{"compound": "Cr2CP2", "space_group": "R-3m", "method": "HSE06+D3(BJ)", "ΔHf [eV per atom]": 0.21}
{"compound": "V4GaSn", "space_group": "P4/mmm", "method": "PBEsol", "remark": "without LO-TO splitting", "ω_max(Γ) [cm-1]": 341}
{"compound": "ZrMoN", "space_group": "P4/nmm", "system": "+1% strain applied along the [110] axis", "method": "WC", "density of states within about 0.2 eV of the Fermi energy [states/eV per atom]": 0.430}
{"compound": "CaLaIn4", "space_group": "Imm2", "system": "-3% strain applied along the [100] axis", "method": "r2SCAN+D3(BJ)-ATM", "density of states within about 0.2 eV of the Fermi energy [states/eV per atom]": 0.489, "E_strained − E_unstrained [meV per atom]": 6.030, "stress along the uniaxial loading direction (positive for tension) [GPa]": -2.276}